amorphous InGaZnO4 of low density (5.53 g/cm³), In atom (bonded to 6 O; 3.14 Å from the defect) at interstitial H (charge +1; as a hydroxyl; nearest metals Zn at 2.4 Å, Ga at 2.6 Å, Ga at 2.6 Å, In at 3.1 Å and Zn at 3.2 Å)
functional: DFT (r2SCAN)
remark: such values missed their lab check, which had only other elements; a learned potential made the glass
nuclear quadrupole interaction constant C_Q(¹¹⁵In): 116 MHz
asymmetry parameter η of the electric field gradient tensor: 0.31